LDA predicts that the (010) surface of CuAl3 (C2/m) (8.4 Å film) (remark: doubtful) has a density of states within about 0.2 eV of the Fermi energy of 0.344 states/eV per atom. HSE06@PBE predicts that LiSiNO (Pca21) has a calculated band gap of 7.06 eV. HSEsol gives a Se-for-Br substitution (Se_Br) (next to 1 Cr and 2 Cu) in CrCuBr₄ (P2/m) (1 of 16 replaced) a total spin moment per cell of 11 Bohr magnetons and a largest local magnetic moment (spin contribution) of 3.032 Bohr magnetons. PBEsol predicts that Ga4P3N (P-43m) has a mixing energy relative to GaP and GaN in the F-43m structure of 153.2 meV/atom. r²SCAN+D3(BJ) predicts that a N-for-O substitution (N_O) in ferroelectric lithium niobate (1 of 24 replaced) has a total spin moment per cell of 1 Bohr magnetons and a largest local magnetic moment (spin contribution) of 0.634 Bohr magnetons. PET-OMat-S (machine-learned potential) predicts that a neutral missing Ga atom (v_Ga) (6-fold site) in AlGaO₃ (Cm) (30-atom supercell, referenced to the pure elements) has a defect formation enthalpy ΔH_f of 9.13 eV. PBE gives cubic gallium phosphide(1 1 0) surface (film thickness 9.7 Å) a surface energy σ of 0.75 J m-2. Experiment gives it a surface energy of 1.9 J/m² (zinc-blende, (110) face). Stillinger-Weber (force field) gives ordered ZnSe₀.₂₅S₀.₇₅ (P-43m) a bulk modulus K of 80 GPa. PBE gives Ta9FeCoS6 (P-6) (remark: doubtful) a V/N of 18.1 Å3/atom. r²SCAN+D4 predicts that AlGaAsP(0 1 0) surface (Cm) (film thickness 11.8 Å) has an ionization energy of 5.57 eV. PBE gives the (10-10) surface of δ′-NbN (P63/mmc) (10.3 Å film) a workfunction of 3.70 eV. As measured, NbN (phase not stated) has a work function of 3.92 eV. PBEsol gives a neutral missing O atom (v_O) (next to 1 Cd and 3 Rh) in Rh₄CdZnO₈ (F-43m) (28-atom simulation cell) a calculated largest eigenvalue gap in the neighborhood of the Fermi level of 0.467 eV and a calculated electronic gap between occupied and empty levels of 0.467 eV.